Computed values

r2SCAN+rVV10 run on α-quartz SiO2(10-10) with 7.6 vicinal silanols per nm², band of the O-H stretch of hydrogen-bonded OH bonded to Hf and Si (the higher in wavenumber of 2 such; one mode per cell) at the reacting site after the step O-H* + HfCl4 → O-HfCl3* + HCl, 1.3 nm² cell (remark: the product may have lower forms) finished: mean length of the stretching bonds = 0.972 Å, Cartesian force constant between the bond's two atoms (along the bond) = 44.0 eV/Å², hydrogen-bond length from H to Cl = 2.25 Å